Calculated properties

Cs₂RbTlCl₄ [I4/mmm], uniaxially strained by +2% along [001] by HSE06 → lowest zone-centre optic mode frequency (negative when imaginary) -48.62 1/cm
Lu₂SnN [R3̄m] by PBEsol → heat of formation -1.28 eV atom⁻¹
In₄NAs₃ [Amm2], (001) plane strained biaxially by -2.25% by MACE-MPA-0 (machine-learned potential) → strain-induced change in total energy 4.822 meV per atom, ⟨σ_∥⟩ (tension positive) -1.369 GPa
BeCdGeS₃O [P1], (010) plane strained biaxially by -2% by DD-RSH-CAM → calculated lowest direct band-gap energy E_dir 3.716 eV
Be₂Zn₃Se₄Te [R3m], (112̄0) plane strained biaxially by -1% by HSE06 → calculated lowest direct band-gap energy E_dir 2.542 eV, strain-induced change in total energy 1.824 meV per atom, ⟨σ_∥⟩ (tension positive) -1.354 GPa
YHBrI [P6₃mc], uniaxially strained by -2% along [0001] by r2SCAN+D3(BJ) (remark: without LO-TO splitting) → highest-frequency Γ mode without LO–TO splitting 1006 1/cm
RuSi (ruthenium monosilicide) [Cmcm] by PET-MAD-S 1.6 (machine-learned potential) → heat of formation -0.09 eV atom⁻¹ [observed: RuSi (phase not stated): formation enthalpy = -67 kJ/mol (298 K)]
BaP₃ [C2/m], (100) plane strained biaxially by +1% by HSE06 → calculated electronic band gap 1.19 eV
Zn5InGe [P4/mmm] by r2SCAN → atomic volume 17.5 Å3/atom
L12 Ni3Ge [Pm-3m], -1.5% biaxial strain in the (111) plane by r2SCAN → lowest zone-centre optic mode frequency (negative when imaginary) 168.0 1/cm
Zn4InGaO7 [P63/mmc], -1.2% biaxial strain in the (0001) plane by r2SCAN+D3(BJ) → average electronic part of the relative permittivity 4.131, direction-averaged n(0) 2.033
Si₂CSn [Fmm2], (010) plane strained biaxially by +3% by WC → calculated electronic band gap 0.00 eV
La₂CaTiO₆ [R3̄] by PBEsol → Voigt–Reuss–Hill shear modulus 50.45 GPa, E_Hill 133.1 GPa, elastic constant C11 237.4 GPa, elastic constant C12 98.23 GPa, elastic constant C13 58.87 GPa
ZrScRu2Co4C2 [I4/mmm] by WC → electronic DOS in a window of about ±0.4 eV centered on the Fermi energy 0.559 states/eV per atom, DOS spin polarization near E_F -15.42 %, maximum local spin moment 0.266 μB
Cu₂NiZrO₄ [P2/m] by PBEsol+U (remark: doubtful) → electron band mass 0.68 mₑ
CdZn₇S₆Se₂ [P3m1] by PBEsol → θ_D from elastic constants 307.7 K
Ta₂CuPdAl₂ [C2/m] by SevenNet-l3i5 (machine-learned potential) → heat of formation -0.39 eV atom⁻¹
TiWO5 [Amm2] by SCAN → electronic DOS in a window of about ±0.2 eV centered on the Fermi energy 0.094 states/eV per atom
Li₂PbGeSe₃S [Cm] by PBEsol → atomic volume 22.5 Å3/atom
L12 titanium trialuminide [Pm3̄m], (001) plane strained biaxially by +0.5% by HSE06 → atomic volume 15.6 Å3/atom
ordered Si₀.₅Ge₀.₂₅Sn₀.₂₅ [Fmm2] by HSE06 → calculated lowest direct band-gap energy E_dir 0.744 eV
InSb (indium(III) antimonide) by r2SCAN → lattice parameter along the a axis 6.558 Å, theoretical density 5.571 g/cm³, mean nearest-neighbour distance 2.840 Å, shortest In nearest-neighbour distance 2.840 Å, longest In–neighbour distance in the first coordination sphere 2.840 Å [observed: a = 6.479 Å (zincblende), density = 5780 kg/m³ (zincblende, 298 K)]
CsRbK₂Cd₄As₄ [C2/m], uniaxially strained by +2.4% along [001] by BEEF-vdW → lowest zone-centre optic mode frequency (negative when imaginary) 34.42 1/cm
Nb₄W₃Mo₂ [P3̄m1] by MS-PBEl → calculated electronic band gap 0.00 eV